Computed values

r2SCAN predicts that orthorhombic Ba2Ag2SO3 (Fmmm) has a density ρ of 6.123 g/cm^3, a mean nearest-neighbour distance of 2.376 angstrom, a cell length a of 7.743 angstrom, a length of lattice vector b of 8.874 angstrom, a c-axis lattice parameter of 9.007 angstrom and a mean interatomic distance between oxygen and its 2 nearest neighbouring atoms of 2.199 angstrom. PBEsol predicts that Sn4GeS5 (R-3m) has a density ρ of 5.181 g/cm^3, a mean nearest-neighbour distance of 2.818 angstrom, a cell length a of 3.998 angstrom, a c-axis lattice parameter of 49.17 angstrom and an average distance from the S site to its 6 nearest neighbors of 2.832 angstrom. PBEsol predicts that rhombohedral LuTlS2 (R-3m) has a density ρ of 7.660 g/cm^3, a mean nearest-neighbour distance of 2.795 angstrom, a cell length a of 3.875 angstrom, a c-axis lattice parameter of 22.18 angstrom and an average distance from the S site to its 3 nearest neighbors of 2.674 angstrom. As measured, LuTlS2 (R-3m) has a = 3.98, c = 22.59 Å (alpha-NaFeO2 type). r2SCAN predicts that orthorhombic NiCuGa (Amm2) has a density ρ of 7.607 g/cm^3, a mean nearest-neighbour distance of 2.403 angstrom, a cell length a of 4.047 angstrom, a length of lattice vector b of 5.012 angstrom, a c-axis lattice parameter of 8.264 angstrom and an average distance from the Cu site to its 10 nearest neighbors of 2.583 angstrom. r2SCAN gives rhombohedral ordered Sn0.6Si0.2Ge0.2 (R3m) a density ρ of 5.158 g/cm^3, a mean nearest-neighbour distance of 2.605 angstrom, a cell length a of 4.367 angstrom, a c-axis lattice parameter of 53.44 angstrom, a mean interatomic distance between germanium and its 4 nearest neighbouring atoms of 2.632 angstrom and a mean interatomic distance between silicon and its 4 nearest neighbouring atoms of 2.613 angstrom. r2SCAN gives Rb2LiOCl (P4/mmm) a density ρ of 3.176 g/cm^3, a mean nearest-neighbour distance of 2.557 angstrom, a cell length a of 5.709 angstrom, a c-axis lattice parameter of 3.679 angstrom and an average distance from the Rb site to its 2 nearest neighbors of 2.854 angstrom. r2SCAN gives Cd5STe4 (Imm2) a density ρ of 5.554 g/cm^3, a mean nearest-neighbour distance of 2.722 angstrom, a cell length a of 4.540 angstrom, a length of lattice vector b of 22.77 angstrom, a c-axis lattice parameter of 6.390 angstrom and an average distance from the Cd site to its 4 nearest neighbors of 2.783 angstrom. r2SCAN predicts that tetragonal Ti3Mo5 (P-4m2) has a density ρ of 8.238 g/cm^3, a mean nearest-neighbour distance of 2.722 angstrom, a cell length a of 4.457 angstrom, a c-axis lattice parameter of 6.324 angstrom and an average distance from the Ti site to its 8 nearest neighbors of 2.739 angstrom. r2SCAN predicts that orthorhombic Zn2HgS3 (I212121) has a density ρ of 6.094 g/cm^3, a mean nearest-neighbour distance of 2.410 angstrom, a cell length a of 3.932 angstrom, a length of lattice vector b of 6.621 angstrom, a c-axis lattice parameter of 17.90 angstrom and an average distance from the S site to its 4 nearest neighbors of 2.454 angstrom. PBEsol gives tetragonal Ba2Sr2As2O (I4/mmm) a density ρ of 5.073 g/cm^3, a mean nearest-neighbour distance of 2.820 angstrom, a cell length a of 4.876 angstrom, a c-axis lattice parameter of 16.96 angstrom and an average distance from the Sr site to its 2 nearest neighbors of 2.438 angstrom. r2SCAN gives full-Heusler MnCo2Si (+1.5% biaxial strain in the (110) plane) a density ρ of 7.511 g/cm^3, a mean nearest-neighbour distance of 2.412 angstrom, a shortest Co nearest-neighbour distance of 2.410 angstrom, a longest Co–X distance (X = first-shell neighbor) of 2.459 angstrom and a perpendicular strain ε⊥ along the (110) normal of -0.973 %. rVV10 gives rock-salt lead sulphide a density ρ of 7.253 g/cm^3, a mean nearest-neighbour distance of 3.014 angstrom, a cell length a of 6.029 angstrom and a mean interatomic distance between sulfur and its 4 nearest neighbouring atoms of 3.014 angstrom. Experimentally, it has a density of 7.57 g/cm³ (295.55 K, synthetic) and a = 5.92 Å (NaCl type, 298 K).